DFT results

AcOBr in P4/nmm, at 600 K; r2SCAN; lattice thermal conductivity (a) 3.1 W/(m K); lattice thermal conductivity (b) 3.1 W/(m K); lattice thermal conductivity (c) 0.75 W/(m K)
Gd3BiO3 in C2/m, at 600 K; r2SCAN; lattice thermal conductivity 1.3 W/(m K); isotopically pure lattice thermal conductivity 1.3 W/(m K); lattice thermal conductivity in 100 nm grains 1.1 W/(m K); lattice thermal diffusivity 0.65 mm²/s; isochoric heat capacity 2.04 MJ/(m³ K); heat capacity weighted anharmonic linewidth percent of frequency 6.9
Zn2FeSbO6 in R3, at 300 K; r2SCAN+U; lattice thermal conductivity 5.9 W/(m K); isotopically pure lattice thermal conductivity 5.9 W/(m K); lattice thermal conductivity in 100 nm grains 3.7 W/(m K); lattice thermal diffusivity 1.9 mm²/s; isochoric heat capacity 3.01 MJ/(m³ K); heat capacity weighted anharmonic linewidth percent of frequency 2.6
Zn₂SiO₅ in Imm2, at 300 K; r2SCAN; lattice thermal conductivity (a) 3.5 W/(m K); lattice thermal conductivity (b) 4.2 W/(m K); lattice thermal conductivity (c) 4.2 W/(m K)
RuBiSe in P2₁/c, at 300 K; r2SCAN; lattice thermal conductivity (a) 12 W/(m K); lattice thermal conductivity (b) 11 W/(m K); lattice thermal conductivity (c) 12 W/(m K)
MnF₄ in I4₁/a, at 300 K; r2SCAN+U; lattice thermal conductivity 2.4 W/(m K); isotopically pure lattice thermal conductivity 2.4 W/(m K); lattice thermal conductivity in 100 nm grains 1.9 W/(m K); lattice thermal diffusivity 0.91 mm²/s; isochoric heat capacity 2.67 MJ/(m³ K); heat capacity weighted anharmonic linewidth percent of frequency 2.2
EuRbO₂ in R-3m, at 300 K; r2SCAN; lattice thermal conductivity 6.9 W/(m K); isotopically pure lattice thermal conductivity 6.9 W/(m K); lattice thermal conductivity in 100 nm grains 5.2 W/(m K); lattice thermal diffusivity 3.3 mm²/s; isochoric heat capacity 2.08 MJ/(m³ K); heat capacity weighted anharmonic linewidth percent of frequency 1.9
ZrCuSiAs-type ZnLaAsO in P4/nmm, at 600 K; r2SCAN; lattice thermal conductivity (a) 3.7 W/(m K); lattice thermal conductivity (b) 3.7 W/(m K); lattice thermal conductivity (c) 1.6 W/(m K)
In₂Se₃ in Imm2, at 600 K; r2SCAN+rVV10; lattice thermal conductivity 1.1 W/(m K); isotopically pure lattice thermal conductivity 1.1 W/(m K); lattice thermal conductivity in 100 nm grains 0.93 W/(m K); lattice thermal diffusivity 0.76 mm²/s; isochoric heat capacity 1.41 MJ/(m³ K); heat capacity weighted anharmonic linewidth percent of frequency 5.4
VTaMg₂O₆ in R3, at 600 K; r2SCAN+U; lattice thermal conductivity (a) 3.6 W/(m K); lattice thermal conductivity (b) 3.6 W/(m K); lattice thermal conductivity (c) 3.4 W/(m K)
V₂ScAgO₇ in C2, at 300 K; r2SCAN; lattice thermal conductivity (a) 1.4 W/(m K); lattice thermal conductivity (b) 1.1 W/(m K); lattice thermal conductivity (c) 1.7 W/(m K)
Sr₂TeF₂ in I4/mmm, at 600 K; r2SCAN; lattice thermal conductivity 1.9 W/(m K); isotopically pure lattice thermal conductivity 1.9 W/(m K); lattice thermal conductivity in 100 nm grains 1.6 W/(m K); lattice thermal diffusivity 1.1 mm²/s; isochoric heat capacity 1.79 MJ/(m³ K); heat capacity weighted anharmonic linewidth percent of frequency 4.8
Cu3ScS3 in R-3, at 300 K; r2SCAN; lattice thermal conductivity (a) 1.3 W/(m K); lattice thermal conductivity (b) 1.3 W/(m K); lattice thermal conductivity (c) 1.2 W/(m K)
MgAg₂SiS₄ in I-42m, at 300 K; r2SCAN; lattice thermal conductivity (a) 1.4 W/(m K); lattice thermal conductivity (b) 1.4 W/(m K); lattice thermal conductivity (c) 0.74 W/(m K)
hexagonal NiTlF₃, at 300 K; r2SCAN+U; lattice thermal conductivity (a) 1.5 W/(m K); lattice thermal conductivity (b) 1.5 W/(m K); lattice thermal conductivity (c) 1.8 W/(m K)
Sn₂InSe₄ in I-42d, at 300 K; r2SCAN+rVV10 (remark: metallic, and in good metals electrons carry most of the heat; the lattice part leaves out scattering by electrons, so may be too high); lattice thermal conductivity (a) 0.68 W/(m K); lattice thermal conductivity (b) 0.68 W/(m K); lattice thermal conductivity (c) 0.63 W/(m K)
Sr₅O₁₄P₃ in P6₃/m, at 300 K; r2SCAN (remark: metallic, and in good metals electrons carry most of the heat; the lattice part leaves out scattering by electrons, so may be too high); lattice thermal conductivity 1.6 W/(m K); isotopically pure lattice thermal conductivity 1.6 W/(m K); lattice thermal conductivity in 100 nm grains 1.3 W/(m K); lattice thermal diffusivity 0.71 mm²/s; isochoric heat capacity 2.18 MJ/(m³ K); heat capacity weighted anharmonic linewidth percent of frequency 5.1
GaCuTeS in I2₁2₁2₁, at 600 K; r2SCAN; lattice thermal conductivity 2.5 W/(m K); isotopically pure lattice thermal conductivity 2.5 W/(m K); lattice thermal conductivity in 100 nm grains 1.6 W/(m K); lattice thermal diffusivity 1.4 mm²/s; isochoric heat capacity 1.79 MJ/(m³ K); heat capacity weighted anharmonic linewidth percent of frequency 7.3
CaAl4O7 in C2/c, at 300 K; r2SCAN; lattice thermal conductivity 6.7 W/(m K); isotopically pure lattice thermal conductivity 6.7 W/(m K); lattice thermal conductivity in 100 nm grains 4.5 W/(m K); lattice thermal diffusivity 3.0 mm²/s; isochoric heat capacity 2.24 MJ/(m³ K); heat capacity weighted anharmonic linewidth percent of frequency 2.0
antiperovskite SnSr₃O, at 300 K; r2SCAN+rVV10; lattice thermal conductivity 3.8 W/(m K); isotopically pure lattice thermal conductivity 3.8 W/(m K); lattice thermal conductivity in 100 nm grains 3.0 W/(m K); lattice thermal diffusivity 2.6 mm²/s; isochoric heat capacity 1.46 MJ/(m³ K); heat capacity weighted anharmonic linewidth percent of frequency 2.4
Zn₄OS₃ in P-43m, at 300 K; r2SCAN; lattice thermal conductivity 21 W/(m K); isotopically pure lattice thermal conductivity 22 W/(m K); lattice thermal conductivity in 100 nm grains 7.3 W/(m K); lattice thermal diffusivity 10 mm²/s; isochoric heat capacity 2.11 MJ/(m³ K); heat capacity weighted anharmonic linewidth percent of frequency 2.3
SnBaSi₂O₆ in Cmcm, at 300 K; r2SCAN; lattice thermal conductivity 3.5 W/(m K); isotopically pure lattice thermal conductivity 3.5 W/(m K); lattice thermal conductivity in 100 nm grains 2.6 W/(m K); lattice thermal diffusivity 1.8 mm²/s; isochoric heat capacity 1.93 MJ/(m³ K); heat capacity weighted anharmonic linewidth percent of frequency 3.0
InCoAgF₆ in P-31c, at 300 K; r2SCAN+U; lattice thermal conductivity 1.4 W/(m K); isotopically pure lattice thermal conductivity 1.4 W/(m K); lattice thermal conductivity in 100 nm grains 1.2 W/(m K); lattice thermal diffusivity 0.56 mm²/s; isochoric heat capacity 2.47 MJ/(m³ K); heat capacity weighted anharmonic linewidth percent of frequency 5.0
WMg₂AgO₆ in P1, at 600 K; r2SCAN; lattice thermal conductivity (a) 2.3 W/(m K); lattice thermal conductivity (b) 2.0 W/(m K); lattice thermal conductivity (c) 2.3 W/(m K)
Ru₇W in P-6m2, at 600 K; r2SCAN (remark: metallic, and in good metals electrons carry most of the heat; by r2SCAN, their part is 51 W/(m K) at 300 K; the lattice part leaves out scattering by electrons, so may be too high); lattice thermal conductivity 9.3 W/(m K); isotopically pure lattice thermal conductivity 11 W/(m K); lattice thermal conductivity in 100 nm grains 7.6 W/(m K); lattice thermal diffusivity 3.2 mm²/s; isochoric heat capacity 2.95 MJ/(m³ K); heat capacity weighted anharmonic linewidth percent of frequency 0.56
TaGaSr₄O₈ in Cmmm, at 300 K; r2SCAN; lattice thermal conductivity (a) 3.9 W/(m K); lattice thermal conductivity (b) 2.8 W/(m K); lattice thermal conductivity (c) 3.5 W/(m K)
BaFe₂P₄O₁₄ in P-1, at 300 K; r2SCAN+U; lattice thermal conductivity 3.1 W/(m K); isotopically pure lattice thermal conductivity 3.1 W/(m K); lattice thermal conductivity in 100 nm grains 2.3 W/(m K); lattice thermal diffusivity 1.6 mm²/s; isochoric heat capacity 1.99 MJ/(m³ K); heat capacity weighted anharmonic linewidth percent of frequency 1.6
Sc₆PtO₁₂ in R-3, at 600 K; r2SCAN; lattice thermal conductivity (a) 2.2 W/(m K); lattice thermal conductivity (b) 2.2 W/(m K); lattice thermal conductivity (c) 2.5 W/(m K)
Mg₃Cs₄H₁₀ in Cmce, at 300 K; r2SCAN; lattice thermal conductivity 1.9 W/(m K); isotopically pure lattice thermal conductivity 2.0 W/(m K); lattice thermal conductivity in 100 nm grains 1.3 W/(m K); lattice thermal diffusivity 1.4 mm²/s; isochoric heat capacity 1.34 MJ/(m³ K); heat capacity weighted anharmonic linewidth percent of frequency 3.5
La₂O₂CN₂ in P-3m1, at 300 K; r2SCAN; lattice thermal conductivity (a) 8.9 W/(m K); lattice thermal conductivity (b) 8.9 W/(m K); lattice thermal conductivity (c) 3.8 W/(m K)
Zn2GaSbO6 in R3, at 600 K; r2SCAN; lattice thermal conductivity (a) 3.5 W/(m K); lattice thermal conductivity (b) 3.5 W/(m K); lattice thermal conductivity (c) 3.7 W/(m K)
PdY₂BaO₅ in P4/mbm, at 300 K; r2SCAN; lattice thermal conductivity 3.2 W/(m K); isotopically pure lattice thermal conductivity 3.2 W/(m K); lattice thermal conductivity in 100 nm grains 2.7 W/(m K); lattice thermal diffusivity 1.3 mm²/s; isochoric heat capacity 2.49 MJ/(m³ K); heat capacity weighted anharmonic linewidth percent of frequency 3.2